DFT results

Compound & Symmetry & observed & Method & Result \\
\hline
monoclinic Hg3UTe2Br6 & C2/m & - & HSE06 & calculated band gap 2.2 eV \\
junitoite (CaZn$_2$Si$_2$O$_7$·H$_2$O) & - & - & r2SCAN+SOC & valence spin splitting 0.00 meV; conduction spin splitting 0.00 meV \\
orthorhombic ZnNiF$_4$ & Cmmm & - & r2SCAN+U shifted to the HSE06 gap & onset of direct absorption at 1 per μm 6.52 eV; calculated onset above band gap 0.76 eV; onset of direct absorption at 10 per μm 7.44 eV; direct absorption at 589 nm 0.00 per μm; efficiency of an ideal solar cell 0.5 μm thick by direct absorption 0.0 % \\
Y4SiAsS2 & P2/m & - & r²SCAN & shear modulus 56.1 GPa; Young's modulus 137 GPa; Poisson ratio 0.22; density 4.67 g/cm³; hydrostatic bulk modulus 81.8 GPa; universal anisotropy index 0.44 \\
monoclinic Tl$_2$ReI$_4$Cl$_2$ & C2/m & - & r2SCAN+rVV10 shifted to the HSE06 gap & calculated onset above band gap 0.32 eV; onset of direct absorption at 10 per μm 2.61 eV; direct absorption at 589 nm 0.21 per μm; efficiency of an ideal solar cell 0.5 μm thick by direct absorption 15.9 % \\
PbEuTe2 & P4/mmm & - & r2SCAN+rVV10 & mean Bader basin volume (Pb) 27.8 Å³; mean Bader basin volume (Eu) 22.1 Å³; mean Bader basin volume (Te) 44.3 Å³ \\
orthorhombic Sc$_3$Zr$_5$ & Cmmm & - & r²SCAN & reflectance (450 nm) 50 %; reflectance (550 nm) 52 %; reflectance (633 nm) 58 %; reflectance (650 nm) 59 % \\
alpha-Ga2O3 & R-3c & band gap = 5.1 eV (α, corundum) & GW (G0W0 from r2SCAN) & calculated band gap 5.2 eV \\
tetragonal Ba$_7$Bi$_2$SbO$_2$ & I4/mmm & - & r2SCAN+rVV10 & colour CIELAB (L*) 64; colour CIELAB (a*) -5; colour CIELAB (b*) 0.00; colour CIELAB (C*) 5 \\
LiTl2V3F12 & R-3m & - & r2SCAN+U & effective density of valence states at 300 K 2e+20 per cm³; distance to the next valence band of its spin 0.25 eV \\
Al2Te2O7 & C2/c & - & r²SCAN & nearest neighbours (Al–O) 1.75 Å; nearest neighbours (Te–O) 1.85 Å \\
monoclinic FeSbS & P2$_1$/c & - & GW (G0W0 from r2SCAN) & calculated least direct gap 0.97 eV; quasiparticle weight at valence top 0.67; quasiparticle weight at conduction bottom 0.69; calculated band gap with spin-orbit coupling 0.90 eV; calculated least direct gap with spin-orbit coupling 0.97 eV \\